potassium gallium arsenide (K6GaAs3) (P2_1/m, No. 11); r²SCAN+rVV10; average volume per atom: 30.4 Å³/atom
Ti4RuIr3 (Fmmm); r²SCAN; minimum Ti–Ir interatomic distance: 2.68 angstrom; minimum Ti–Ru interatomic distance: 2.68 angstrom
DyH2Br (R-3m, No. 166); r²SCAN+rVV10 (remark: 4f levels left out); convex hull distance ΔE_hull: 0.0 meV per atom; ρ: 6.58 g/cm^3
francium potassium mercury fluoride (Fr3KHg2F9) (P-3m1, No. 164); r²SCAN; calculated band gap: 0.00 eV
titanium niobium antimonide (Ti5Nb5Sb6) (Amm2, No. 38); r²SCAN; mean Bader basin volume V_Bader of Ti: 11.8 Å³; mean Bader basin volume V_Bader of Nb: 18.4 Å³; mean Bader basin volume V_Bader of Sb: 25.8 Å³
NaCdPO4 (Pnma); r²SCAN+SOC; spin splitting ΔE_VB: 0.00 meV; valence-band linear Rashba/Dresselhaus spin-splitting coefficient: 0.00 eV Å; CB spin splitting: 0.00 meV; linear spin-splitting coefficient of the conduction band: 0.00 eV Å
La-Y-Au compound LaY3Au2 (Pmc2_1, No. 26); r²SCAN; g(E_F): 0.92 per eV per atom
silver niobium sulfide (Ag3NbS4) (Pmn2_1, No. 31); r²SCAN; C11: 58.7 GPa; C12: 43.0 GPa; C13: 49.3 GPa; C22: 60.1 GPa; C23: 50.6 GPa; C33: 91.1 GPa
Nb-Fe-Ga compound Nb4FeGa (P4/mcc, No. 124); r²SCAN+SOC; anisotropy constant K: -0.35 MJ/m³; anisotropy energy E_ani: -0.22 meV per magnetic atom
La-Ni-Rh compound La3NiRh8 (R-3m, No. 166); r²SCAN; mean Bader basin volume V_Bader of La: 19.7 Å³; mean Bader basin volume V_Bader of Ni: 14.2 Å³; mean Bader basin volume V_Bader of Rh: 17.5 Å³
Y3Ag2Ga9 (Immm); r²SCAN; formation energy: -0.49 eV atom⁻¹
sodium plutonium oxide (Na4PuO4) (C2/m, No. 12); r²SCAN; average volume per atom: 15.2 Å³/atom
Ru4NdP12 skutterudite; r²SCAN; CIELAB lightness L*: 72; a* (CIELAB colour): 1; yellowness (b*): 0.00; CIELAB chroma: 1
La2Ru2Ga2C (C2/m); r²SCAN; ε_1 at 633 nm: 6.0; imaginary part of the relative permittivity at 633 nm: 18
zinc nickel vanadium oxide (ZnNiVO4) (Imma, No. 74); r²SCAN+U; average nickel spin moment with its induced spin polarisation included: 2 μB; average vanadium spin moment with its induced spin polarisation included: 1 μB
V12GaGe3 (Pmmm); r²SCAN; average volume per atom: 13.3 Å³/atom
HfFeAs (P4/nmm); r²SCAN; mean Bader basin volume V_Bader of Hf: 14.8 Å³; mean Bader basin volume V_Bader of Fe: 12.1 Å³; mean Bader basin volume V_Bader of As: 20.2 Å³
CuBr2·4H2O (P2_1/c, No. 14); HSE; calculated band gap: 2.87 eV
zirconium nickel phosphide (ZrNi5P2) (Immm, No. 71); r²SCAN (remark: metallic, and in good metals electrons carry most of the heat); B/G: 2.44; longitudinal wave speed c_L: 6.46 km s⁻¹; transverse acoustic velocity: 3.33 km s⁻¹; mean sound velocity v_m: 3.73 km s⁻¹; Debye temperature: 482 K; minimum lattice contribution to the thermal conductivity: 1.4 W m⁻¹ K⁻¹
EuAg2 (Imma); r²SCAN; mean Bader basin volume V_Bader of Eu: 21.7 Å³; mean Bader basin volume V_Bader of Ag: 25.5 Å³
thallium rhodium oxide (Tl3RhO3) (P2_1/m, No. 11); r²SCAN+rVV10; Im ε_inter at ħω = 0.5 eV: 10; Im ε_inter at ħω = 0.75 eV: 6.8; Im ε_inter at ħω = 1 eV: 7.0; Im ε_inter at ħω = 1.25 eV: 4.4; Im ε_inter at ħω = 1.5 eV: 5.6; Im ε_inter at ħω = 2 eV: 6.0
lanthanum rhodium antimonide (LaRh2Sb) (R-3m, No. 166); r²SCAN (remark: metallic, and in good metals electrons carry most of the heat); B/G: 3.61; longitudinal wave speed c_L: 3.83 km s⁻¹; transverse acoustic velocity: 1.72 km s⁻¹; mean sound velocity v_m: 1.94 km s⁻¹; Debye temperature: 208 K; minimum lattice contribution to the thermal conductivity: 0.52 W m⁻¹ K⁻¹
NbNi12Ge3 (P4/mmm); r²SCAN; Im ε_inter at ħω = 0.5 eV: 34; Im ε_inter at ħω = 0.75 eV: 57; Im ε_inter at ħω = 1 eV: 61; Im ε_inter at ħω = 1.25 eV: 61; Im ε_inter at ħω = 1.5 eV: 54; Im ε_inter at ħω = 2 eV: 26
scandium nickel aluminum boride (Sc2Ni5AlB2) (P4/mbm, No. 127); r²SCAN; scandium 3d density of states at the Fermi energy per eV per scandium atom: 0.61; nickel 3d density of states at the Fermi energy per eV per nickel atom: 0.65; aluminum 3p density of states at the Fermi energy per eV per aluminum atom: 0.25; boron 2p density of states at the Fermi energy per eV per boron atom: 0.40
Sr-Y-Mg compound Sr4YMg5 (P4/mmm, No. 123); r²SCAN; electric field gradient V_zz at Y: 4.84 ×10²¹ V/m²; Y-site field-gradient asymmetry parameter: 0.00
Ba-La-Au compound BaLa4Au5 (P4/mmm, No. 123); r²SCAN; hyperbolic window width: 0.00 eV; absorptive part ε_2 of the interband dielectric function averaged from 800 to 2500 nm: 23
BiBa4SbO8 (Cmmm, No. 65), 121Sb Mössbauer spectroscopy; r²SCAN; δ(Sb) relative to InSb: 7.33 mm/s; Sb quadrupole coupling constant: -0.26 mm/s; electric field gradient V_zz at Sb: 0.59 ×10²¹ V/m²; Sb-site field-gradient asymmetry parameter: 0.90
CsZnP3O9 (R3); r²SCAN; electron effective mass for density of states calculations: 0.51 m_e; effective density of states in the conduction band at 300 K: 9.2e+18 cm⁻³; energy separation to the next conduction band: 2.14 eV; hole eff. mass: 6.9 m_e; valence band DOS mass: 12 m_e; effective density of states in the valence band at 300 K: 1.1e+21 cm⁻³
SnSc6P2S3 (C2/m, No. 12); r²SCAN; CIELAB lightness L*: 67; a* (CIELAB colour): 0.00; yellowness (b*): 3; CIELAB chroma: 3
RuCaPF (P4/nmm, No. 129); r²SCAN; hyperbolic window width: 0.42 eV; absorptive part ε_2 of the interband dielectric function averaged from 800 to 2500 nm: 2.9
Nb-Ir-Pd compound Nb2IrPd (P4/mmm, No. 123); r²SCAN; niobium 4d density of states at the Fermi energy per eV per niobium atom: 1.05; iridium 5d density of states at the Fermi energy per eV per iridium atom: 0.40; palladium 4d density of states at the Fermi energy per eV per palladium atom: 0.21
Mn3Cr5O16 (Cm); r²SCAN+U; minimum Cr–O interatomic distance: 1.85 angstrom; minimum Mn–O interatomic distance: 1.87 angstrom